## GeBiSbTe4 (I-4m2)
PBE results
volume: 34.0 Å³ per atom